Calculated properties

crystal; case; method; remark; nuclear quadrupole coupling constant C_Q of ⁶⁷Zn [MHz]; quadrupolar asymmetry
amorphous InGaZnO4 of low density (5.24 g/cm³); "Zn atom (bonded to 4 O; 3.55 Å from the defect) at an O vacancy holding two H (charge 0; as two H on metals; the missing O was bonded to 2 Ga and 1 Zn; nearest metals Zn at 1.7 Å, Ga at 2.0 Å, Ga at 2.7 Å, Zn at 2.8 Å and Zn at 3.5 Å)"; DFT-r2SCAN; "such values missed their lab check; a learned potential made the glass; includes a lasting rearrangement of the glass"; -16.3; 0.66